DFT results

| Formula | System | Functional | Remark | N 1s binding energy minus that of N bonded to 2 C and one Hf in Hf(NMe2)4 gas [eV] |
|---|---|---|---|---|
| α-cristobalite SiO2(101) with 4.9 Q³ silanols/nm² | N atom (in C6H19GaHfN3O2; bonded to 2 C and Hf; one of 3 alike) of the adsorbed product of the step Ga-O-H* + Hf(NMe2)4 → Ga-O-Hf(NMe2)3* + HNMe2 (earlier: GaMe3 binds at O-H and loses Me as CH4, then H2O replaces the grafted group's Me with OH, releasing CH4 (twice)), adsorption density 0.61 nm⁻² | HSE06 ΔSCF on r²SCAN+rVV10 geometries | not checked against measurements; the product may have lower forms | 0.34 |